Relaxed structures from a DFT study of a neutral N atom on Ge's site in clean Ge(111)-2×2 with adatoms

They can include metastable forms and reference structures, such as a clean host or a free molecule. Learned potentials proposed many of the starting structures, and made any amorphous part.

A slab (Ge122H12N), relaxed in r2SCAN+rVV10 with the first 36 atoms held:
135
Lattice="13.8573 0 0 6.9286 12.0007 0 0 0 30" pbc="T T F"
H 4.619 0 6
H 11.548 0 6
H 1.155 2 6
H 8.083 2 6
H 4.619 4 6
H 11.548 4 6
H 8.083 6 6
H 15.012 6 6
H 4.619 8.001 6
H 11.548 8.001 6
H 8.083 10.001 6
H 15.012 10.001 6
Ge 4.619 0 7.54
Ge 11.548 0 7.54
Ge 1.155 2 7.54
Ge 8.083 2 7.54
Ge 4.619 4 7.54
Ge 11.548 4 7.54
Ge 8.083 6 7.54
Ge 15.012 6 7.54
Ge 4.619 8.001 7.54
Ge 11.548 8.001 7.54
Ge 8.083 10.001 7.54
Ge 15.012 10.001 7.54
Ge 0 0 8.357
Ge 6.929 0 8.357
Ge 3.464 2 8.357
Ge 10.393 2 8.357
Ge 6.929 4 8.357
Ge 13.857 4 8.357
Ge 3.464 6 8.357
Ge 10.393 6 8.357
Ge 6.929 8.001 8.357
Ge 13.857 8.001 8.357
Ge 10.393 10.001 8.357
Ge 17.322 10.001 8.357
Ge 0.002 0.005 10.791
Ge 6.932 0 10.791
Ge 3.448 1.999 10.792
Ge 10.393 2.002 10.802
Ge 6.929 4.012 10.789
Ge 13.87 3.993 10.797
Ge 10.387 6.004 10.792
Ge 17.319 5.999 10.806
Ge 6.932 7.99 10.791
Ge 13.864 8.012 10.791
Ge 10.39 10.001 10.806
Ge 17.315 9.993 10.788
Ge 5.765 2.007 11.56
Ge 12.705 1.998 11.621
Ge 9.235 4.006 11.618
Ge 5.771 6 11.629
Ge 12.71 6.002 11.561
Ge 9.233 7.998 11.632
Ge 16.166 7.999 11.633
Ge 5.775 9.995 11.565
Ge 12.705 10.007 11.62
Ge 9.232 11.999 11.632
Ge 16.172 11.991 11.612
Ge 2.318 3.998 11.651
Ge 5.763 2.012 13.983
Ge 12.717 6.004 13.985
Ge 5.776 9.988 13.993
Ge 2.295 0.002 14.092
Ge 12.712 1.998 14.075
Ge 2.33 3.991 14.119
Ge 9.231 4.013 14.07
Ge 5.774 6.001 14.086
Ge 9.226 7.989 14.092
Ge 16.162 8.007 14.093
Ge 12.713 10.014 14.073
Ge 16.176 11.977 14.062
Ge 8.058 1.984 14.789
Ge 11.565 4.031 14.831
Ge 11.566 7.984 14.827
Ge 4.628 0.035 14.85
Ge 15.008 1.999 14.946
Ge 4.666 3.981 14.929
Ge 8.067 5.993 14.947
Ge 14.992 5.998 14.88
Ge 18.488 8.023 14.878
Ge 8.044 9.993 14.884
Ge 15.01 10.004 14.942
Ge 18.501 11.965 14.852
Ge 7.986 1.953 17.216
Ge 4.648 0.103 17.301
Ge 11.576 4.084 17.273
Ge 14.923 6.005 17.333
Ge 11.591 7.963 17.267
Ge 18.508 8.078 17.334
Ge 18.525 11.929 17.31
Ge 14.994 2.007 17.417
Ge 4.691 3.953 17.409
Ge 8.069 6.015 17.424
Ge 7.974 9.993 17.351
Ge 15.004 10.008 17.417
Ge 10.361 2.014 17.676
Ge 10.381 10.024 17.735
Ge 17.307 6.02 17.855
Ge 10.387 6.039 18.185
Ge 13.836 8.021 18.249
Ge 6.908 0.005 18.269
Ge 13.855 0.019 18.311
Ge 3.432 2.024 18.272
Ge 7.052 3.936 18.295
Ge 13.83 4 18.261
Ge 6.903 7.987 18.339
Ge 17.304 10.011 18.279
Ge 10.545 1.784 20.044
N 7.431 3.535 20.102
Ge 10.347 10.072 20.128
Ge 3.577 5.974 20.248
Ge 3.759 2.16 20.74
Ge 13.709 4.183 20.744
Ge 10.427 6.029 20.662
Ge 13.687 7.904 20.73
Ge 6.791 0.28 20.759
Ge 9.167 3.801 20.809
Ge 17.444 9.975 20.782
Ge 6.887 11.886 20.831
Ge 6.709 8.051 20.852
Ge 9.186 8.155 21.25
Ge 2.442 0.014 21.327
Ge 9.232 0.08 21.288
Ge 12.569 2.032 21.349
Ge 16.137 4.143 21.32
Ge 16.109 7.922 21.316
Ge 12.552 10.093 21.304
Ge 6.256 2.852 21.496
Ge 5.597 5.829 21.684
Ge 12.561 6.025 21.983
Ge 19.587 10.024 22.065
Ge 10.131 2.114 22.603
Ge 10.384 10.006 22.724
Ge 17.07 6.106 22.789

A slab (Ge122H12N, net moment 1 μB), relaxed in r2SCAN+rVV10 with the first 36 atoms held:
135
Lattice="13.8573 0 0 6.9286 12.0007 0 0 0 30" pbc="T T F"
H 4.619 0 6
H 11.548 0 6
H 1.155 2 6
H 8.083 2 6
H 4.619 4 6
H 11.548 4 6
H 8.083 6 6
H 15.012 6 6
H 4.619 8.001 6
H 11.548 8.001 6
H 8.083 10.001 6
H 15.012 10.001 6
Ge 4.619 0 7.54
Ge 11.548 0 7.54
Ge 1.155 2 7.54
Ge 8.083 2 7.54
Ge 4.619 4 7.54
Ge 11.548 4 7.54
Ge 8.083 6 7.54
Ge 15.012 6 7.54
Ge 4.619 8.001 7.54
Ge 11.548 8.001 7.54
Ge 8.083 10.001 7.54
Ge 15.012 10.001 7.54
Ge 0 0 8.357
Ge 6.929 0 8.357
Ge 3.464 2 8.357
Ge 10.393 2 8.357
Ge 6.929 4 8.357
Ge 13.857 4 8.357
Ge 3.464 6 8.357
Ge 10.393 6 8.357
Ge 6.929 8.001 8.357
Ge 13.857 8.001 8.357
Ge 10.393 10.001 8.357
Ge 17.322 10.001 8.357
Ge 0.008 0.007 10.789
Ge 3.473 2.001 10.801
Ge 10.393 2 10.798
Ge 6.93 4.011 10.789
Ge 13.865 3.994 10.789
Ge 3.464 6.001 10.802
Ge 10.383 6.005 10.789
Ge 6.924 8.009 10.801
Ge 13.853 7.993 10.801
Ge 10.393 10.001 10.802
Ge 17.311 9.997 10.789
Ge 13.858 11.991 10.789
Ge 2.314 0.004 11.624
Ge 5.797 2 11.593
Ge 12.709 2 11.604
Ge 2.314 3.996 11.624
Ge 9.235 4.006 11.604
Ge 5.775 6.006 11.624
Ge 12.691 5.98 11.593
Ge 9.233 8.002 11.624
Ge 16.161 7.999 11.624
Ge 12.704 9.995 11.624
Ge 19.619 10.021 11.593
Ge 16.164 11.995 11.604
Ge 5.817 1.999 14.036
Ge 12.719 1.999 14.05
Ge 9.231 4.013 14.049
Ge 12.682 5.963 14.036
Ge 19.611 10.036 14.036
Ge 16.16 11.986 14.049
Ge 2.31 0.012 14.078
Ge 2.31 3.988 14.079
Ge 5.784 6.005 14.078
Ge 9.229 7.994 14.078
Ge 16.156 8.006 14.078
Ge 12.713 9.995 14.079
Ge 4.643 0.024 14.851
Ge 11.525 0.039 14.883
Ge 1.155 1.999 14.937
Ge 8.132 1.998 14.881
Ge 4.643 3.973 14.851
Ge 11.525 3.958 14.881
Ge 8.084 5.999 14.935
Ge 14.98 5.992 14.851
Ge 11.559 7.966 14.851
Ge 18.487 8.032 14.851
Ge 8.051 10.007 14.851
Ge 15.013 10 14.937
Ge 4.72 0.091 17.296
Ge 11.416 0.228 17.347
Ge 8.348 2.001 17.347
Ge 11.415 3.771 17.347
Ge 4.723 3.907 17.296
Ge 14.883 5.959 17.296
Ge 11.576 7.864 17.296
Ge 18.504 8.136 17.296
Ge 7.952 10.044 17.296
Ge 1.172 2.001 17.408
Ge 8.074 6.017 17.406
Ge 15.002 9.986 17.408
Ge 3.467 5.998 17.724
Ge 10.394 9.997 17.725
N 10.395 1.997 17.772
Ge 7.032 0.031 18.253
Ge 13.779 0.074 18.255
Ge 3.482 1.998 18.259
Ge 13.779 3.926 18.253
Ge 7.034 3.969 18.253
Ge 10.368 5.894 18.253
Ge 6.92 8.015 18.259
Ge 13.85 7.984 18.259
Ge 17.297 10.106 18.255
Ge 10.388 2.009 19.796
Ge 17.312 6.014 20.113
Ge 10.386 10.016 20.113
Ge 6.877 0.147 20.741
Ge 6.873 3.861 20.739
Ge 13.756 4.119 20.741
Ge 10.542 5.979 20.739
Ge 17.47 10.036 20.743
Ge 20.681 11.89 20.743
Ge 3.633 2.009 20.762
Ge 13.766 7.858 20.762
Ge 6.842 8.151 20.761
Ge 9.34 0.182 21.163
Ge 12.494 2.003 21.163
Ge 9.336 3.83 21.164
Ge 16.207 4.094 21.263
Ge 5.672 5.995 21.26
Ge 16.217 7.928 21.266
Ge 9.294 8.086 21.26
Ge 12.601 10.012 21.263
Ge 9.276 11.921 21.266
Ge 5.797 2.002 21.979
Ge 12.689 5.981 21.979
Ge 19.619 10.022 21.981
Ge 10.39 2.006 22.687
Ge 17.321 6.002 22.702
Ge 10.392 10.002 22.702

A slab (Ge122H12N, net moment 1 μB), relaxed in r2SCAN+rVV10 with the first 36 atoms held:
135
Lattice="13.8573 0 0 6.9286 12.0007 0 0 0 30" pbc="T T F"
H 4.619 0 6
H 11.548 0 6
H 1.155 2 6
H 8.083 2 6
H 4.619 4 6
H 11.548 4 6
H 8.083 6 6
H 15.012 6 6
H 4.619 8.001 6
H 11.548 8.001 6
H 8.083 10.001 6
H 15.012 10.001 6
Ge 4.619 0 7.54
Ge 11.548 0 7.54
Ge 1.155 2 7.54
Ge 8.083 2 7.54
Ge 4.619 4 7.54
Ge 11.548 4 7.54
Ge 8.083 6 7.54
Ge 15.012 6 7.54
Ge 4.619 8.001 7.54
Ge 11.548 8.001 7.54
Ge 8.083 10.001 7.54
Ge 15.012 10.001 7.54
Ge 0 0 8.357
Ge 6.929 0 8.357
Ge 3.464 2 8.357
Ge 10.393 2 8.357
Ge 6.929 4 8.357
Ge 13.857 4 8.357
Ge 3.464 6 8.357
Ge 10.393 6 8.357
Ge 6.929 8.001 8.357
Ge 13.857 8.001 8.357
Ge 10.393 10.001 8.357
Ge 17.322 10.001 8.357
Ge 0.004 0.009 10.794
Ge 3.449 1.998 10.789
Ge 10.399 1.998 10.802
Ge 6.933 4.009 10.787
Ge 13.867 3.993 10.796
Ge 10.391 6.003 10.79
Ge 17.316 6.005 10.802
Ge 6.931 8.001 10.79
Ge 13.862 8.009 10.794
Ge 10.39 9.997 10.808
Ge 17.31 10.006 10.796
Ge 13.861 11.987 10.79
Ge 5.77 1.994 11.537
Ge 9.234 0.005 11.636
Ge 12.71 2.002 11.636
Ge 2.316 3.999 11.635
Ge 9.245 4 11.604
Ge 5.771 6.007 11.604
Ge 12.709 5.999 11.572
Ge 9.234 7.992 11.631
Ge 16.165 8.008 11.636
Ge 12.701 9.996 11.634
Ge 19.627 10.006 11.572
Ge 9.236 11.997 11.633
Ge 5.773 1.999 13.952
Ge 9.235 4.006 14.049
Ge 5.781 6.001 14.05
Ge 12.713 5.997 14.002
Ge 19.624 10.008 14.002
Ge 2.305 0.001 14.094
Ge 9.228 0.002 14.099
Ge 12.717 2.005 14.098
Ge 2.318 3.993 14.099
Ge 9.228 7.983 14.093
Ge 16.164 8.016 14.098
Ge 12.706 9.997 14.095
Ge 8.038 2.021 14.84
Ge 4.662 3.971 14.84
Ge 4.639 0.033 14.853
Ge 11.557 4.028 14.86
Ge 8.07 5.975 14.918
Ge 14.998 5.999 14.874
Ge 4.64 8.023 14.861
Ge 11.556 7.963 14.865
Ge 8.048 9.988 14.865
Ge 18.484 11.986 14.874
Ge 1.169 2.001 14.955
Ge 15.008 10.012 14.956
Ge 11.529 0.009 17.328
Ge 4.656 0.065 17.308
Ge 7.834 2.311 17.283
Ge 5.014 3.939 17.283
Ge 11.622 4.086 17.317
Ge 15.031 5.99 17.328
Ge 11.524 7.86 17.319
Ge 18.513 8.109 17.318
Ge 7.975 9.909 17.32
Ge 1.246 2.024 17.43
Ge 7.896 5.676 17.377
Ge 14.987 10.094 17.431
N 6.929 3.996 17.64
Ge 10.382 9.977 17.729
Ge 10.284 2.116 17.776
Ge 3.623 5.964 17.776
Ge 0.009 0.001 18.261
Ge 6.907 0.152 18.286
Ge 3.606 2.057 18.285
Ge 13.897 4 18.274
Ge 10.269 5.898 18.273
Ge 6.903 7.841 18.273
Ge 13.855 8.01 18.26
Ge 17.302 10.035 18.277
Ge 10.378 10.002 20.123
Ge 10.358 2.005 20.169
Ge 3.467 5.984 20.167
Ge 6.85 0.137 20.798
Ge 3.618 2.007 20.797
Ge 13.771 4.13 20.77
Ge 10.527 5.988 20.768
Ge 13.768 7.85 20.757
Ge 6.843 8.112 20.769
Ge 17.473 9.997 20.772
Ge 20.688 11.854 20.757
Ge 6.832 3.849 21.093
Ge 9.292 0.086 21.327
Ge 12.585 1.99 21.299
Ge 16.21 4.093 21.324
Ge 16.208 7.901 21.302
Ge 9.286 8.089 21.296
Ge 12.588 9.992 21.278
Ge 9.279 11.906 21.283
Ge 9.27 3.917 21.402
Ge 5.675 5.991 21.4
Ge 12.685 5.991 21.998
Ge 5.773 9.982 22
Ge 5.731 1.93 22.085
Ge 10.389 10 22.725
Ge 10.408 1.982 22.784
Ge 17.29 6.008 22.785

A slab (Ge122H12N), relaxed in r2SCAN+rVV10 with the first 36 atoms held:
135
Lattice="13.8573 0 0 6.9286 12.0007 0 0 0 30" pbc="T T F"
H 4.619 0 6
H 11.548 0 6
H 1.155 2 6
H 8.083 2 6
H 4.619 4 6
H 11.548 4 6
H 8.083 6 6
H 15.012 6 6
H 4.619 8.001 6
H 11.548 8.001 6
H 8.083 10.001 6
H 15.012 10.001 6
Ge 4.619 0 7.54
Ge 11.548 0 7.54
Ge 1.155 2 7.54
Ge 8.083 2 7.54
Ge 4.619 4 7.54
Ge 11.548 4 7.54
Ge 8.083 6 7.54
Ge 15.012 6 7.54
Ge 4.619 8.001 7.54
Ge 11.548 8.001 7.54
Ge 8.083 10.001 7.54
Ge 15.012 10.001 7.54
Ge 0 0 8.357
Ge 6.929 0 8.357
Ge 3.464 2 8.357
Ge 10.393 2 8.357
Ge 6.929 4 8.357
Ge 13.857 4 8.357
Ge 3.464 6 8.357
Ge 10.393 6 8.357
Ge 6.929 8.001 8.357
Ge 13.857 8.001 8.357
Ge 10.393 10.001 8.357
Ge 17.322 10.001 8.357
Ge 0.005 0.005 10.783
Ge 6.935 0.001 10.784
Ge 3.449 2.003 10.784
Ge 10.377 2.028 10.835
Ge 6.961 4.01 10.823
Ge 13.854 3.995 10.784
Ge 10.368 5.977 10.823
Ge 17.317 5.999 10.795
Ge 6.936 7.988 10.784
Ge 13.862 8.015 10.784
Ge 10.396 10.004 10.795
Ge 17.315 9.999 10.783
Ge 5.768 2.008 11.538
Ge 12.698 6.009 11.538
Ge 5.777 9.995 11.541
Ge 2.308 0.001 11.609
Ge 9.245 0 11.604
Ge 12.699 1.994 11.604
Ge 16.158 4 11.611
Ge 5.771 5.995 11.605
Ge 9.245 8 11.605
Ge 16.167 8.002 11.609
Ge 12.707 10.008 11.611
Ge 9.236 4.003 11.865
Ge 9.253 0.086 14.046
Ge 12.621 2.031 14.046
Ge 5.853 2.055 13.95
N 9.235 4.006 13.985
Ge 5.855 5.942 14.048
Ge 12.616 5.959 13.95
Ge 9.249 7.901 14.048
Ge 5.785 9.981 13.959
Ge 2.301 0.008 14.059
Ge 16.147 3.994 14.06
Ge 16.165 8.012 14.059
Ge 12.718 10.015 14.06
Ge 8.217 2.274 14.693
Ge 11.244 4.021 14.693
Ge 4.672 0.072 14.812
Ge 4.628 3.968 14.819
Ge 8.234 5.739 14.777
Ge 14.924 5.991 14.812
Ge 4.673 7.988 14.816
Ge 11.571 7.977 14.818
Ge 8.067 9.948 14.816
Ge 18.501 11.959 14.817
Ge 14.95 2.019 14.903
Ge 15.026 10.064 14.903
Ge 8.03 2.066 17.181
Ge 11.517 4.08 17.181
Ge 4.661 0.087 17.256
Ge 4.669 3.923 17.268
Ge 8.118 5.941 17.291
Ge 14.915 6.008 17.256
Ge 11.59 7.918 17.267
Ge 4.667 8.067 17.261
Ge 8.002 9.993 17.261
Ge 18.523 11.92 17.265
Ge 14.998 2.005 17.366
Ge 15.014 10.015 17.366
Ge 10.397 1.992 17.695
Ge 17.316 5.994 17.678
Ge 10.401 10.002 17.678
Ge 0.006 0 18.218
Ge 6.949 0.038 18.156
Ge 3.45 2.005 18.219
Ge 6.942 4.005 18.227
Ge 13.814 4.001 18.156
Ge 10.383 5.991 18.226
Ge 6.955 7.954 18.154
Ge 13.86 8.015 18.218
Ge 17.319 9.996 18.218
Ge 10.389 2.008 20.083
Ge 17.319 6 20.07
Ge 10.395 10.005 20.07
Ge 6.858 0.168 20.679
Ge 3.627 2.006 20.717
Ge 6.847 3.85 20.727
Ge 13.748 4.146 20.679
Ge 10.564 5.997 20.726
Ge 13.771 7.863 20.717
Ge 6.865 8.111 20.673
Ge 17.486 9.998 20.715
Ge 6.849 11.857 20.715
Ge 9.294 0.092 21.239
Ge 12.595 1.998 21.239
Ge 16.2 4.09 21.215
Ge 5.664 5.989 21.233
Ge 16.217 7.908 21.241
Ge 9.303 8.091 21.233
Ge 12.608 10.017 21.214
Ge 9.293 11.911 21.242
Ge 9.292 3.908 21.257
Ge 5.793 9.967 21.922
Ge 5.775 1.991 21.969
Ge 12.71 5.995 21.969
Ge 10.396 1.994 22.682
Ge 17.306 5.995 22.665
Ge 10.406 10.01 22.665

A slab (Ge122H12N, net moment 1 μB), relaxed in r2SCAN+rVV10 with the first 36 atoms held:
135
Lattice="13.8573 0 0 6.9286 12.0007 0 0 0 30" pbc="T T F"
H 4.619 0 6
H 11.548 0 6
H 1.155 2 6
H 8.083 2 6
H 4.619 4 6
H 11.548 4 6
H 8.083 6 6
H 15.012 6 6
H 4.619 8.001 6
H 11.548 8.001 6
H 8.083 10.001 6
H 15.012 10.001 6
Ge 4.619 0 7.54
Ge 11.548 0 7.54
Ge 1.155 2 7.54
Ge 8.083 2 7.54
Ge 4.619 4 7.54
Ge 11.548 4 7.54
Ge 8.083 6 7.54
Ge 15.012 6 7.54
Ge 4.619 8.001 7.54
Ge 11.548 8.001 7.54
Ge 8.083 10.001 7.54
Ge 15.012 10.001 7.54
Ge 0 0 8.357
Ge 6.929 0 8.357
Ge 3.464 2 8.357
Ge 10.393 2 8.357
Ge 6.929 4 8.357
Ge 13.857 4 8.357
Ge 3.464 6 8.357
Ge 10.393 6 8.357
Ge 6.929 8.001 8.357
Ge 13.857 8.001 8.357
Ge 10.393 10.001 8.357
Ge 17.322 10.001 8.357
Ge 0.004 0.006 10.783
Ge 6.936 -0.001 10.784
Ge 3.45 2.003 10.783
Ge 10.377 2.029 10.837
Ge 6.963 4.008 10.821
Ge 13.854 3.993 10.784
Ge 10.369 5.974 10.821
Ge 17.318 5.998 10.795
Ge 6.937 7.986 10.784
Ge 13.862 8.014 10.783
Ge 10.397 10.003 10.795
Ge 17.315 10 10.783
Ge 5.77 2.007 11.538
Ge 12.699 6.007 11.539
Ge 5.778 9.994 11.541
Ge 2.309 0 11.608
Ge 9.245 0.001 11.606
Ge 12.699 1.995 11.607
Ge 16.159 3.999 11.611
Ge 5.772 5.992 11.604
Ge 9.247 7.998 11.604
Ge 16.167 8.001 11.608
Ge 12.708 10.007 11.611
Ge 9.236 4.004 11.868
Ge 9.249 0.088 14.049
Ge 12.624 2.036 14.05
Ge 5.851 2.051 13.951
N 9.232 4.011 13.995
Ge 5.857 5.937 14.047
Ge 12.622 5.959 13.952
Ge 9.253 7.896 14.047
Ge 5.785 9.983 13.959
Ge 2.306 0.004 14.057
Ge 16.149 3.991 14.06
Ge 16.167 8.007 14.057
Ge 12.72 10.012 14.06
Ge 8.208 2.272 14.701
Ge 11.253 4.029 14.704
Ge 4.674 0.066 14.818
Ge 4.629 3.966 14.821
Ge 8.241 5.728 14.78
Ge 14.929 5.987 14.819
Ge 4.678 7.984 14.817
Ge 11.575 7.975 14.821
Ge 8.07 9.942 14.817
Ge 18.501 11.961 14.815
Ge 14.958 2.012 14.905
Ge 15.03 10.055 14.904
Ge 8.028 2.058 17.184
Ge 11.529 4.078 17.186
Ge 4.664 0.083 17.261
Ge 4.671 3.92 17.27
Ge 8.125 5.93 17.295
Ge 14.92 6.004 17.262
Ge 11.593 7.916 17.27
Ge 4.671 8.062 17.261
Ge 8.006 9.988 17.261
Ge 18.524 11.919 17.263
Ge 15.003 1.999 17.369
Ge 15.019 10.008 17.368
Ge 10.399 1.992 17.692
Ge 3.464 5.991 17.684
Ge 10.404 9.998 17.683
Ge 6.952 0.03 18.161
Ge 3.454 2.001 18.222
Ge 6.943 3.997 18.23
Ge 13.822 3.996 18.163
Ge 10.39 5.987 18.23
Ge 6.96 7.948 18.151
Ge 13.863 8.011 18.222
Ge 17.325 9.992 18.216
Ge 6.936 11.995 18.217
Ge 10.389 2.011 20.081
Ge 3.464 5.997 20.077
Ge 10.395 9.999 20.075
Ge 6.858 0.162 20.68
Ge 3.629 2.002 20.719
Ge 6.847 3.847 20.729
Ge 13.754 4.143 20.682
Ge 10.568 5.995 20.729
Ge 13.775 7.859 20.719
Ge 6.868 8.107 20.671
Ge 17.493 9.996 20.713
Ge 6.848 11.851 20.713
Ge 9.297 0.09 21.232
Ge 12.596 1.995 21.232
Ge 16.204 4.087 21.22
Ge 5.668 5.988 21.239
Ge 16.222 7.907 21.243
Ge 9.303 8.087 21.238
Ge 12.609 10.013 21.217
Ge 9.293 11.908 21.242
Ge 9.293 3.907 21.259
Ge 5.797 9.961 21.926
Ge 5.778 1.986 21.968
Ge 12.714 5.991 21.969
Ge 10.399 1.989 22.678
Ge 17.312 5.995 22.674
Ge 10.405 10.008 22.672

A slab (Ge122H12N, net moment 1 μB), relaxed in r2SCAN+rVV10 with the first 36 atoms held:
135
Lattice="13.8573 0 0 6.9286 12.0007 0 0 0 30" pbc="T T F"
H 4.619 0 6
H 11.548 0 6
H 1.155 2 6
H 8.083 2 6
H 4.619 4 6
H 11.548 4 6
H 8.083 6 6
H 15.012 6 6
H 4.619 8.001 6
H 11.548 8.001 6
H 8.083 10.001 6
H 15.012 10.001 6
Ge 4.619 0 7.54
Ge 11.548 0 7.54
Ge 1.155 2 7.54
Ge 8.083 2 7.54
Ge 4.619 4 7.54
Ge 11.548 4 7.54
Ge 8.083 6 7.54
Ge 15.012 6 7.54
Ge 4.619 8.001 7.54
Ge 11.548 8.001 7.54
Ge 8.083 10.001 7.54
Ge 15.012 10.001 7.54
Ge 0 0 8.357
Ge 6.929 0 8.357
Ge 3.464 2 8.357
Ge 10.393 2 8.357
Ge 6.929 4 8.357
Ge 13.857 4 8.357
Ge 3.464 6 8.357
Ge 10.393 6 8.357
Ge 6.929 8.001 8.357
Ge 13.857 8.001 8.357
Ge 10.393 10.001 8.357
Ge 17.322 10.001 8.357
Ge 6.916 0.022 10.826
Ge 13.857 0.012 10.781
Ge 3.488 2.001 10.827
Ge 10.386 2.001 10.795
Ge 6.916 3.98 10.827
Ge 13.858 3.99 10.781
Ge 3.467 5.995 10.795
Ge 10.383 6.006 10.781
Ge 6.937 7.995 10.781
Ge 13.866 8.007 10.781
Ge 10.396 10.008 10.795
Ge 17.312 9.997 10.781
Ge 12.703 6 11.539
Ge 5.774 10 11.539
Ge 2.305 0.009 11.601
Ge 12.697 2 11.609
Ge 2.305 3.992 11.602
Ge 9.233 4.009 11.601
Ge 5.784 6 11.602
Ge 9.241 8.006 11.609
Ge 16.17 7.996 11.608
Ge 12.713 10.001 11.601
Ge 16.161 11.992 11.601
Ge 5.774 2 11.834
N 5.774 2 13.923
Ge 9.148 0.025 14.041
Ge 2.377 0.066 14.041
Ge 2.376 3.938 14.042
Ge 9.148 3.975 14.041
Ge 5.795 5.911 14.042
Ge 12.701 6.001 13.956
Ge 5.775 10.002 13.956
Ge 12.726 10.091 14.041
Ge 12.698 2.001 14.056
Ge 9.24 8.005 14.056
Ge 16.169 7.997 14.055
Ge 4.788 0.289 14.702
Ge 7.748 1.998 14.702
Ge 4.785 3.713 14.703
Ge 11.51 4.017 14.811
Ge 15.015 5.962 14.811
Ge 4.652 7.979 14.811
Ge 11.579 8.025 14.811
Ge 8.088 10.042 14.812
Ge 18.44 11.986 14.811
Ge 15.005 2.001 14.904
Ge 8.087 6.007 14.904
Ge 15.017 9.994 14.905
Ge 4.701 0.144 17.189
Ge 7.918 2.001 17.189
Ge 4.701 3.859 17.189
Ge 11.577 4.074 17.255
Ge 14.933 5.991 17.255
Ge 11.596 7.938 17.255
Ge 4.667 8.064 17.255
Ge 8.004 10.012 17.255
Ge 18.507 11.928 17.255
Ge 1.16 2.001 17.372
Ge 8.081 5.997 17.372
Ge 15.009 10.006 17.373
Ge 10.345 1.999 17.611
Ge 3.489 5.958 17.609
Ge 10.418 10.042 17.611
Ge 6.928 0.001 18.221
Ge 13.854 0.01 18.212
Ge 3.466 2.001 18.222
Ge 6.928 4 18.222
Ge 13.853 3.991 18.211
Ge 10.387 6.009 18.212
Ge 6.939 7.999 18.211
Ge 13.867 8.002 18.212
Ge 17.316 9.993 18.211
Ge 10.363 2.017 20.022
Ge 3.471 5.992 20.022
Ge 10.398 10.036 20.022
Ge 6.841 0.154 20.715
Ge 3.635 2.01 20.715
Ge 6.836 3.858 20.715
Ge 13.768 4.148 20.709
Ge 10.559 6.015 20.71
Ge 13.773 7.858 20.709
Ge 6.848 8.153 20.709
Ge 17.488 10.003 20.709
Ge 20.692 11.865 20.709
Ge 9.288 0.098 21.217
Ge 12.568 2.005 21.191
Ge 9.283 3.918 21.222
Ge 16.221 4.097 21.218
Ge 5.665 6.003 21.218
Ge 16.229 7.895 21.193
Ge 9.303 8.121 21.191
Ge 12.595 10.008 21.217
Ge 9.288 11.922 21.221
Ge 5.773 2.003 21.98
Ge 12.702 6.003 21.965
Ge 19.63 10.004 21.965
Ge 10.374 2.003 22.639
Ge 3.47 5.992 22.644
Ge 10.4 10.02 22.639
